Simulation summary

loss of one H atom from adsorbed CH3C(CH2)CH3 to the Al/Co-terminated CoAl(110) surface, leaving CH3C(CH)CH3* and H* by optB88-vdW//rev-vdW-DF2 (remark: the same calculation in rev-vdW-DF2 missed its lab check) → activation barrier from the adsorbed reactant 0.38 eV, energy of the transition state relative to the gas-phase reactant -0.72 eV
elementary step MoO2(NH)* → MoO(NH)* + O* on β-Mo2N(001) (Mo/N termination) by optB88-vdW//rev-vdW-DF2 (remark: the same calculation in rev-vdW-DF2 missed its lab check; the saddle has no imaginary mode on a rigid slab) → activation barrier from the adsorbed reactant 0.91 eV
cleavage of adsorbed TiNBr3 into adsorbed TiBr3 and one N adatom on the (N,Ti)-terminated (100) face of TiN by r²SCAN+rVV10//rev-vdW-DF2 (remark: the same calculation in rev-vdW-DF2 missed its lab check; the saddle has no imaginary mode on a rigid slab) → activation barrier from the adsorbed reactant 2.72 eV
reaction Mo((CH3)3CN)* → Mo(CH3C(CH2)(CH3)N)* + H* on Si-terminated hexagonal MoSi2(10-11) by r²SCAN+rVV10//rev-vdW-DF2 (remark: the same calculation in rev-vdW-DF2 missed its lab check) → activation barrier from the adsorbed reactant 1.75 eV
surface reaction CFO_ads → CF_ads + O_ads on single-crystal Mo(110) by r²SCAN+rVV10//rev-vdW-DF2 (remark: the same calculation in rev-vdW-DF2 missed its lab check) → activation barrier from the adsorbed reactant 0.39 eV
surface reaction CH3CHOH_ads → CH2CHOH_ads + H_ads on single-crystal Co(0001) by r²SCAN+rVV10//rev-vdW-DF2 (remark: the same calculation in rev-vdW-DF2 missed its lab check) → activation barrier from the adsorbed reactant 0.36 eV
SiF2CH3* → SiFCH3* + F* on the Si-terminated TaSi2(10-12) surface by rev-vdW-DF2 (remark: this method missed its lab check; the saddle has no imaginary mode on a rigid slab; the top lies below the separated reactants or products) → activation barrier from the adsorbed reactant 0.13 eV
OH* → H* + O* on Cu(111) by r²SCAN+rVV10//rev-vdW-DF2 (remark: the same calculation in rev-vdW-DF2 missed its lab check) → activation barrier from the adsorbed reactant 1.73 eV
surface reaction PFO_ads → PF_ads + O_ads on single-crystal Ru(0001) by RPBE//rev-vdW-DF2 → activation barrier from the adsorbed reactant 1.08 eV
the reaction MoO2Cl2* → MoO2Cl* + Cl* on Si-terminated Mo3Si(110) by optB88-vdW//rev-vdW-DF2 (remark: the same calculation in rev-vdW-DF2 missed its lab check; it probably has a faster way to split) → activation barrier from the adsorbed reactant 0.32 eV, energy of the transition state relative to the gas-phase reactant -2.64 eV
CH3CCH* → CH3CC* + H* on the Si-terminated CoSi2(111) surface by rev-vdW-DF2 (remark: this method missed its lab check; a much lower path may exist) → activation barrier from the adsorbed reactant 1.67 eV, energy of the transition state relative to the gas-phase reactant -0.69 eV
SiIOCH(CH2N(CH3)2)(CH3)* → SiI* + dmap* on the Ni/Si-terminated NiSi(111) surface, dmap: 1-dimethylamino-2-propoxide by r²SCAN+rVV10//rev-vdW-DF2 (remark: the same calculation in rev-vdW-DF2 missed its lab check; close to its periodic image, so may depend on the cell's size; the barrier may be too low, as DFT didn't follow the whole path) → activation barrier from the adsorbed reactant 0.04 eV